First-principles data

Task: estimate the r2SCAN result for MnAgCu2 (R-3m) (at 15 GPa).
Answer: density of states within about 0.4 eV of the Fermi energy 0.315 states/eV per atom and maximum atom-resolved spin moment 3.954 Bohr magnetons

Task: estimate the PBEsol result for Ca2Ag2ZnNi7 (Pm, #6).
Answer: density of states within about 0.4 eV of the Fermi energy 1.030 states/eV per atom

Q: What does PBEsol give for Ti10ON (P-1, #2)?
A: The density of states within about 0.4 eV of the Fermi energy is 0.876 states/eV per atom.

Task: estimate the SG4 result for WTiMo2S8 (Imm2, #44).
Answer: density of states within about 0.4 eV of the Fermi energy 0.291 states/eV per atom

Q: What does PBEsol give for Al7N5P2 (I-4m2, #119)?
A: The density of states within about 0.4 eV of the Fermi energy is 0.098 states/eV per atom.

Task: estimate the r2SCAN result for SrMg2InGe (I4mm, #107) (remark: doubtful: the average over energy may be far from the value at the Fermi level itself, and can even change the other way).
Answer: density of states within about 0.4 eV of the Fermi energy 0.273 states/eV per atom

Q: What does PBEsol give for VGa2 (Fddd)?
A: The density of states within about 0.4 eV of the Fermi energy is 0.782 states/eV per atom.

Task: estimate the HISS result for PtTi (P4/mmm).
Answer: density of states within about 0.4 eV of the Fermi energy 0.707 states/eV per atom

Q: What does r2SCAN give for ordered Rh5Sn0.5Ge2.5 (Pm, #6) (-3% (001) biaxial strain)?
A: The density of states within about 0.4 eV of the Fermi energy is 0.509 states/eV per atom, the energy difference ΔE with respect to the unstrained lattice is 21.24 meV per atom and the mean biaxial stress (tension positive) is -7.767 GPa.

Task: estimate the BEEF-vdW result for Mn2Pd4InSn (R-3m, #166) (NM calculation).
Answer: density of states within about 0.4 eV of the Fermi energy 1.983 states/eV per atom and total energy relative to the ferromagnetically initialized calculation 2138 meV per Mn atom

Q: What does BEEF-vdW give for Hf4NiSb (P4/mcc, #124)?
A: The density of states within about 0.4 eV of the Fermi energy is 0.982 states/eV per atom.

Q: What does AM05 give for Ru6CoSi7 (P4/mmm)?
A: The density of states within about 0.4 eV of the Fermi energy is 0.250 states/eV per atom.

Task: estimate the r2SCAN+rVV10 result for Mg2OsGa3 (R-3m, #166).
Answer: density of states within about 0.4 eV of the Fermi energy 0.366 states/eV per atom

Task: estimate the WC result for Bi2Ir2O7 (Fd-3m) (+1.5% biaxial strain in the (111) plane).
Answer: density of states within about 0.4 eV of the Fermi energy 0.346 states/eV per atom, energy difference ΔE with respect to the unstrained lattice 5.501 meV per atom and mean biaxial stress (tension positive) 4.921 GPa

Q: What does LDA give for Ti3Te2Se (C2/m, #12)?
A: The density of states within about 0.4 eV of the Fermi energy is 0.784 states/eV per atom.

Q: What does rev-vdW-DF2 give for ordered Zr0.75Hf0.25Se0.5Te1.5 (P2/m, #10)?
A: The density of states within about 0.4 eV of the Fermi energy is 0.304 states/eV per atom.

Q: What does HSE06 give for Hf3Zr2TiCu6 (Cmm2, #35)?
A: The density of states within about 0.4 eV of the Fermi energy is 0.446 states/eV per atom.

Q: What does r2SCAN give for Pt10FeNi (P2/m, #10) (remark: not the ground state; doubtful)?
A: The density of states within about 0.4 eV of the Fermi energy is 0.817 states/eV per atom and the maximum atom-resolved spin moment is 3.584 Bohr magnetons.

Task: estimate the PBEsol result for YIG (Ia-3d, #230).
Answer: density of states within about 0.4 eV of the Fermi energy 0.448 states/eV per atom, spin polarization P close to the Fermi level -88.74 % and maximum atom-resolved spin moment 3.379 Bohr magnetons
In the lab, it shows an ordered moment of 3.75 μB (garnet, for Fe, octahedral (a) site, polarized neutron diffraction).

Q: What does PBEsol give for Zr3PO (R3, #146) (ordered R3 structure with 62% unlike-atom pairs)?
A: The density of states within about 0.4 eV of the Fermi energy is 0.518 states/eV per atom and the energy per atom referenced to the R-3-ordered phase with 25% unlike pairs is 38.68 meV per atom.

Q: What does PBEsol give for Fe2AlGe (Fmm2) (spins alternating (010) planes)?
A: The density of states within about 0.4 eV of the Fermi energy is 0.903 states/eV per atom, the maximum atom-resolved spin moment is 0.001 Bohr magnetons and the ΔE relative to the FM-initialized calculation is 0.17 meV per Fe atom.

Task: estimate the AM05 result for Zr3ScS4 (Pm-3m).
Answer: density of states within about 0.4 eV of the Fermi energy 0.641 states/eV per atom

Q: What does GFN1-xTB (tight binding) give for NbMoWReSe8 (Pmm2) (+1.5% biaxial strain in the (010) plane)?
A: The density of states within about 0.4 eV of the Fermi energy is 0.501 states/eV per atom, the energy difference ΔE with respect to the unstrained lattice is 3.431 meV per atom and the mean biaxial stress (tension positive) is 1.749 GPa.

Task: estimate the PBEsol result for TiZn7 (R-3m, #166) (same cell size and shape as MnZn7).
Answer: density of states within about 0.4 eV of the Fermi energy 0.579 states/eV per atom

Task: estimate the PBEsol result for G-phase MnAl12.
Answer: density of states within about 0.4 eV of the Fermi energy 0.297 states/eV per atom

Q: What does LDA give for Cu2BiBSe4 (Ama2, #40)?
A: The density of states within about 0.4 eV of the Fermi energy is 0.178 states/eV per atom.

Task: estimate the PBEsol result for Pd5Bi (Cmme) (+2.25% uniaxial strain along [100], other dimensions held).
Answer: density of states within about 0.4 eV of the Fermi energy 0.821 states/eV per atom, energy difference ΔE with respect to the unstrained lattice 5.675 meV per atom and longitudinal stress in uniaxial tension (+) or compression (−) 4.832 GPa

Task: estimate the PBEsol result for Pt2Al (Pnma) (+1% biaxial strain in the (100) plane).
Answer: density of states within about 0.4 eV of the Fermi energy 0.375 states/eV per atom, energy difference ΔE with respect to the unstrained lattice 3.153 meV per atom and mean biaxial stress (tension positive) 3.542 GPa

Task: estimate the PBEsol result for VAu2 (Cmcm, #63) (+1.2% (010) biaxial strain).
Answer: density of states within about 0.4 eV of the Fermi energy 0.941 states/eV per atom, maximum atom-resolved spin moment 1.903 Bohr magnetons, energy difference ΔE with respect to the unstrained lattice 4.960 meV per atom and mean biaxial stress (tension positive) 3.895 GPa

Task: estimate the r2SCAN result for ordered WGe0.75Si1.25 (Cm, #8) (+2.4% (010) biaxial strain).
Answer: density of states within about 0.4 eV of the Fermi energy 0.160 states/eV per atom, energy difference ΔE with respect to the unstrained lattice 25.24 meV per atom and mean biaxial stress (tension positive) 11.45 GPa

Task: estimate the OFR2 result for ordered SrMgSi0.5Sn0.5 (P21/m, #11) (same cell size and shape as Sr2Mg2SiGe).
Answer: density of states within about 0.4 eV of the Fermi energy 0.164 states/eV per atom

Q: What does HSE06 give for Ti3SnSe3Te5 (P3m1, #156)?
A: The density of states within about 0.4 eV of the Fermi energy is 0.233 states/eV per atom.